- K2Ni12As7 (P-6), DFT-r2SCAN optimised crystal structure: PBEsol + Boltzmann transport with a constant mean free path (remark: the same calculation in r2SCAN missed its lab check; the mean Hall coefficient's sign depends on the scattering that is assumed; so anisotropic that a polycrystal's value can lie far from the mean) apparent charge-carrier density from the modulus of the mean Hall constant at 295 K 3.73 ×10²² cm⁻³, μH(295 K) per nm of mean free path 0.801 cm² V⁻¹ s⁻¹
- Mo3Ni2N (P4132), r2SCAN structure: PBEsol + Boltzmann transport with a constant mean free path (remark: the same calculation in r2SCAN missed its lab check; may not be converged) apparent charge-carrier density from the modulus of the mean Hall constant at 295 K 8.40 ×10²² cm⁻³, μH(295 K) per nm of mean free path 0.194 cm² V⁻¹ s⁻¹